Computed values

orthorhombic CaTi₂SnO₆ (space group Pmc2₁, #26) was studied in HSE06, where its theoretical electronic band gap equals 2.61 eV. CoZn4 (space group I4/m) was studied in r2SCAN+rVV10, where its theoretical electronic band gap equals 0.00 eV. Within r2SCAN, tetragonal Th₂Au₂In (space group P4/mbm, #127) is found to have a specific surface energy of the easiest face in its most favourable termination of 1.13 J/m^2. La2GdO3 (space group P-3m1) was studied in r2SCAN+rVV10, where its density equals 8.34 g/cm^3, its energy relative to competing phases equals 15 meV atom⁻¹, its energy of cohesion equals 6.67 eV atom⁻¹ and its density of states at the Fermi level equals 0.47 per eV per atom. Within r2SCAN, SrTi2As2O (space group P4/mmm) is found to have a formation energy from the elements of -1.76 eV atom⁻¹. Within HSE06, wolframite-type InVO4 (space group P2/c) is found to have a theoretical minimum direct band gap of 3.13 eV, a density of 5.83 g/cm^3 and an energy relative to competing phases of 104 meV atom⁻¹. Experiment gives InVO4 (phase not stated) a density of 4.61 g/cm³ (crystalline phase). Within r2SCAN, the neutral O vacancy in rhombohedral Bi₆SbO₁₂ (space group R-3, #148) (O-rich) is found to have an energy of formation of -0.31 eV. Within r2SCAN, the orthorhombic Hf₃Se(010) surface (space group Cmcm, #63) is found to have a γ_surf of 1.40 J/m^2.